First-principles data

| crystal | system | method | remark | initial-state Zn 1s core-level shift (CLS) from the mean Zn binding energy in the defect-free film [eV] | initial-state Zn 1s core-level binding energy shift relative to the same atom in the defect-free structure [eV] |
|---|---|---|---|---|---|
| amorphous Ga-Zn oxide (Ga:Zn = 1:5) | Zn atom (bonded to 4 O and 1 H; to 5 O without the defect; 2.09 Å from the defect) at an O vacancy holding one H (charge +1; as H on metal; the missing O was bonded to 1 Ga and 3 Zn; nearest metals Zn at 1.7 Å, Zn at 2.1 Å, Zn at 2.2 Å, Ga at 3.0 Å and Zn at 3.4 Å) | r²SCAN | not checked against measurements; a learned potential made the glass; without the cell's charged background, about 0.2 eV higher per unit of positive charge; with the core hole its sign may differ | 0.11 | 0.47 |
| amorphous InZnO_x (In/Zn = 1/5) | Zn atom (neighbours O at 1.90, 1.94 and 2.01 Å; H at 1.80 Å; nearest metal Zn at 2.83 Å; 1.8 Å from the defect) at an O vacancy holding one H (charge +1; as H on metal; the missing O was bonded to 1 In and 3 Zn; nearest metals In at 2.0 Å, Zn at 2.1 Å, Zn at 2.3 Å, Zn at 3.1 Å and Zn at 3.2 Å) | r²SCAN | not checked against measurements; a learned potential made the glass; without the cell's charged background, about 0.2 eV higher per unit of positive charge; with the core hole its sign may differ | 0.78 | 0.66 |
| amorphous InZnO_x (In/Zn = 1/3) | Zn atom (bonded to 4 O; 3.56 Å from the defect) at two interstitial H from a split H2 (charge 0; as one H on metal and a hydroxyl; the metals nearest to either H are Zn at 1.6 Å, Zn at 2.3 Å, Zn at 2.4 Å, Zn at 2.4 Å and Zn at 2.6 Å) | r²SCAN | not checked against measurements; a learned potential made the glass; with the core hole its sign may differ | 0.11 | -0.02 |
| amorphous InZnO_x (In/Zn = 2/1) | Zn atom (neighbours O at 2.03, 2.07, 2.19 and 2.21 Å; H at 1.65 Å; nearest metal Zn at 3.07 Å; 1.65 Å from the defect) at two interstitial H from a split H2 (charge 0; as one H on metal and a hydroxyl; the metals nearest to either H are Zn at 1.6 Å, Zn at 2.4 Å, In at 2.5 Å, Zn at 2.6 Å and In at 2.7 Å) | r²SCAN | not checked against measurements; a learned potential made the glass; with the core hole its sign may differ | 0.27 | -0.01 |